dissociation of adsorbed SiHI3 into adsorbed SiI3 and adsorbed H on the Ru/Si-terminated (110) surface of CsCl-type RuSi
functional: harmonic transition-state theory on RPBE//rev-vdW-DF2
remark: the path may rise further; it probably has a faster way to split; only an estimate, as no saddle converged; the reactant is unbound in this method, so this means little
decadic logarithm of the forward rate coefficient in s⁻¹ at 200 °C: 11.3
decadic logarithm of the forward rate coefficient in s⁻¹ at 300 °C: 11.6
decadic logarithm of the forward rate coefficient in s⁻¹ at 400 °C: 11.8

Cr single atom on defective free-standing 1H-TaS2 monolayer with one missing Ta atom, adsorbed state, relaxed
functional: rev-vdW-DF2
remark: the same calculation in r2SCAN+rVV10 missed its lab check
d_⊥ from the sheet mid-plane: 0.00 Å

Ni at the (10-12)[1-210] symmetric tilt grain boundary in hcp Ru, substituting for Ru, 2.92 solute atoms per nm²
functional: PBEsol + Landauer transport
remark: the same calculation in r2SCAN missed its lab check on pure metals' clean boundaries; may not be converged
RA_doped − RA_clean: -0.038 fΩ m²
specific resistance: 0.506 fΩ m²
mean electron reflectivity: 46.7 %
Landauer conductance divided by cross-sectional area: 0.9218 ×10¹⁵ S/m²

the gas-phase dissociative electron attachment e⁻ + CrO2I2 → CrO2I + I⁻
functional: PBE0-D3(BJ)//ωB97X-D3(BJ)
remark: not checked against measurements; the double hybrid and the other functionals disagree
thermochemical threshold at 0 K: -1.17 eV

non-crystalline In–Ga–Zn oxide with [In]:[Ga]:[Zn] = 1:1:4, O atom (bonded to 1 Ga and 3 Zn; 3.79 Å from the defect) at interstitial H (charge -1; as H on metal; nearest metals Zn at 1.7 Å, In at 1.9 Å, Zn at 2.5 Å, In at 2.9 Å and Zn at 3.2 Å)
functional: DFT-r2SCAN
remark: not checked against measurements; a learned potential made the glass; usually not the lowest form at this charge; without the cell's charged background, about 0.2 eV higher per unit of positive charge; with the core hole its sign may differ
initial-state chemical shift of the O 1s binding energy from its mean in the defect-free film: 0.65 eV
initial-state contribution to the O 1s binding energy shift, referenced to the same atom with no defect present: 0.12 eV

Mo(NH3)Cl5*-to-Mo(HCl)(NH2)Cl4* conversion on Mo/N-terminated beta-Mo2N(001)
functional: harmonic transition-state theory on r2SCAN+rVV10//rev-vdW-DF2
remark: the same calculation in rev-vdW-DF2 missed its lab check on barriers; may include the slab's own magnetism; only an estimate, as no saddle converged
decadic logarithm of the forward rate coefficient in s⁻¹ at 200 °C: -12.1
decadic logarithm of the forward rate coefficient in s⁻¹ at 300 °C: -7.7
decadic logarithm of the forward rate coefficient in s⁻¹ at 400 °C: -4.5

gaseous Ga(iPr-guan)2(NMe2), from the crystal with space group P21/c, 4 formula units per primitive cell
functional: rev-vdW-DF2
dipole moment: 3.51 D
average gallium–nitrogen bond length: 2.044 Å

non-crystalline In–Ga–Zn oxide with [In]:[Ga]:[Zn] = 5:1:3, In atom (neighbours O at 2.04, 2.10, 2.17, 2.29 and 2.34 Å; nearest metal Zn at 3.05 Å; 2.49 Å from the defect) at interstitial H (charge +1; as a hydroxyl; nearest metals In at 2.5 Å, In at 2.6 Å, In at 2.7 Å, In at 2.7 Å and In at 3.0 Å)
functional: LAK ΔSCF on r2SCAN geometries
remark: not checked against measurements; a learned potential made the glass; without the cell's charged background, about 0.2 eV higher per unit of positive charge
In 3d XPS binding energy shift vs. the mean over In atoms in the defect-free film: 0.84 eV

ZrPtAl (P-62m), r2SCAN structure
functional: DFT-PBEsol
resistivity–mean free path product for transport along a, constant-λ approximation: 26.4 ×10⁻¹⁶ Ω m²
ρ₀λ product along c (constant mean free path approximation): 9.42 ×10⁻¹⁶ Ω m²
ρλ (constant λ, from direction-averaged σ): 16.5 ×10⁻¹⁶ Ω m²

amorphous-phase InGaZnO4, Zn atom (bonded to 4 O; 3.47 Å from the defect) at an O vacancy (charge +2; the missing O was bonded to 1 In, 2 Ga and 1 Zn; nearest metals In at 2.3 Å, Zn at 2.3 Å, Ga at 2.4 Å, Ga at 2.7 Å and Ga at 2.9 Å)
functional: DFT-r2SCAN
remark: such values missed their lab check; a learned potential made the glass; includes a lasting rearrangement of the glass
⁶⁷Zn quadrupole coupling C_Q (eQV_zz/h): 21.7 MHz
η_Q: 0.28

Pd7P3 (R-3), cell and coordinates from the r²SCAN meta-GGA
functional: HSE06 + Boltzmann transport with a constant mean free path
remark: the same calculation in r2SCAN missed its lab check; the mean Hall coefficient's sign depends on the scattering that is assumed
ordinary low-field Hall coefficient R_H for B ∥ a at 295 K (negative for electrons): 1.02 ×10⁻¹⁰ m³/C
ordinary part of the weak-field Hall coefficient at 295 K for H//c (R_H < 0 if electron-like): 4.77 ×10⁻¹⁰ m³/C
ordinary ⟨R_H⟩ (295 K, B → 0, orientation average): 2.27 ×10⁻¹⁰ m³/C

ClF3 on mono-Cl-terminated Ge(100)-(2×1), both dimer atoms carrying one Cl each, molecular adsorbate, areal density 0.78 nm⁻²
functional: r2SCAN+rVV10
remark: at best metastable, as a reacted form is lower in r2SCAN+rVV10
adsorbate net charge from Bader analysis: -0.17 e
change in vacuum level on adsorption: -0.03 eV

the gas-phase dissociative electron attachment e⁻ + AlMeCl2 → AlMeCl⁻ + Cl
functional: B2GP-PLYP-D3(BJ)//ωB97X-D3(BJ)
remark: not checked against measurements
thermochemical threshold at 0 K: 3.61 eV

non-crystalline In–Ga–Zn oxide with [In]:[Ga]:[Zn] = 1:1:2, O atom (bonded to 2 Ga and 1 Zn; 3.48 Å from the defect) at an O vacancy holding two H (charge 0; as two H on metals; the missing O was bonded to 3 In and 1 Zn; nearest metals In at 2.1 Å, Zn at 2.3 Å, In at 2.5 Å, In at 2.6 Å and Zn at 3.4 Å)
functional: DFT-r2SCAN
remark: such values missed their lab check; a learned potential made the glass; includes a lasting rearrangement of the glass
electric quadrupole coupling constant C_Q of the O-17 nucleus: 5.26 MHz
η_Q: 0.57

non-crystalline In–Ga–Zn oxide with [In]:[Ga]:[Zn] = 1:2:1, Zn atom (neighbours O at 1.94, 2.01, 2.05 and 2.06 Å; nearest metal Zn at 2.99 Å), sample 2, generated by quenching, no defect introduced
functional: HSE06 ΔSCF on r2SCAN geometries
remark: not checked against measurements; a learned potential made the glass
Zn 2p XPS binding energy shift vs. the mean over Zn atoms in the defect-free film: 0.21 eV

HfF4(100), reaction Hf(acnac)* + 3 F* → Hf vacancy + HfF3(acnac)(g) (acnac = 4-iminopent-2-en-2-olate) at a top Hf atom (originally bonded to 6 F), surface unit cell of 1.52 nm²
functional: HSE06-D3(BJ)//r2SCAN+rVV10
remark: not checked against measurements
etch product desorption energy: 4.14 eV

gaseous TaH4, name: tantalum tetrahydride
functional: binary-encounter-Bethe (BEB) theory on Hartree-Fock orbitals with an ωB97M-V threshold
remark: not checked against measurements; Hartree-Fock's electronic state may differ from DFT's
total cross section for ionization by electron impact at 50 eV: 6.94 Å²
total cross section for ionization by electron impact at 70 eV: 7.00 Å²
total cross section for ionization by electron impact at 100 eV: 6.57 Å²
total cross section for ionization by electron impact at 200 eV: 4.99 Å²
total cross section for ionization by electron impact at 500 eV: 2.85 Å²
total cross section for ionization by electron impact at 1000 eV: 1.71 Å²

gas-phase dissociation ZnEt(tBu) → Zn(tBu) + C2H5
functional: PBE0-D3(BJ)//ωB97X-D3(BJ)
remark: not checked against measurements
bond dissociation energy at 0 K: 2.53 eV

interstitial H near the interface of SiO2 on the polar faces of Al0.25Ga0.75N, 4.8 Å into the Al0.25Ga0.75N from interface 2, the N face, (000-1), of Al0.25Ga0.75N against SiO2, bonded to 1 N at charge +1, bonded to 2 Al + 1 Ga at charge -1
functional: DFT-HSE06
remark: one site in one model; shallow levels aren't counted
stable charge state at the VBM of Al0.25Ga0.75N: 1 e
stable charge state for the Fermi level at the Al0.25Ga0.75N conduction band minimum: -1 e

bare W(110), reaction Hf(NMe2)4 → C8H23HfN4* + H* (by C-H scission; Hf(NMe2)4 = tetrakis(dimethylamido)hafnium) at a full inhibitor layer of hexafluoroacetylacetone (enol) (bound by Hhfac → C5HO2F6* + ½ H2; 2.0 per nm²), 1.48 nm² cell, gas at 10 Pa
functional: transition-state theory on optB88-vdW//r2SCAN+rVV10
remark: not checked against measurements; a product has no bond to the surface, and might desorb; assumes that the H is carried off; the inhibitors move aside, over an unknown barrier; with estimated vibrations
log10 of the net rate per site in s⁻¹ at 150 °C, for this reaction in the absence of competing ones: 2.4
log10 of the net rate per site in s⁻¹ at 250 °C, for this reaction in the absence of competing ones: 0.7
log10 of the net rate per site in s⁻¹ at 350 °C, for this reaction in the absence of competing ones: -0.5

gas-phase dissociative ionization e⁻ + InF3(py) → InF3 + pyridine⁺ + 2 e⁻, py: pyridine
functional: B2GP-PLYP-D3(BJ)//ωB97X-D3(BJ)
remark: not checked against measurements
thermochemical threshold at 0 K: 10.80 eV

reaction Hf(N(CH3)2)2(NH2)* → Hf(N(CH3)2)2(NH)* + H* on Hf/N-terminated HfN(100)
functional: harmonic transition-state theory on rev-vdW-DF2
remark: this method missed its lab check on barriers; the program warned about an electronic state; the barrier may be too low, as DFT didn't follow the whole path
decadic logarithm of the forward rate coefficient in s⁻¹ at 200 °C: 6.2
decadic logarithm of the forward rate coefficient in s⁻¹ at 300 °C: 7.3
decadic logarithm of the forward rate coefficient in s⁻¹ at 400 °C: 8.2
common logarithm of the rate constant of the back reaction in s⁻¹ per site, at 300 °C and unit coverages: 0.6

first intermediate in the aqueous cleavage of the Si-N bond of Si(NH2)2F-NHSiH3 (a cluster model of silicon nitride) by H3PO4 with H3O⁺, 3 further explicit waters, etchant at 1 mol/L, its parts already together, associative path; at this point: adduct
functional: ωB97M-V/SMD//B3LYP-D4
Si-N Wiberg bond order (bond to the leaving group): 0.80
intrinsic atomic orbital partial charge on the central silicon atom: 1.83 e
leaving-nitrogen IAO charge: -1.18 e
new-bond Si–O Wiberg index: 0.42

Cu adatom on a free-standing InSe monolayer containing a single top-layer Se vacancy, where the adatom comes to rest from above, 2D periodic sheet model with 63 atoms
functional: r2SCAN+rVV10
E_HOMO − E_vac (atom side): -5.31 eV
lowest unoccupied level relative to vacuum on the atom side: -4.84 eV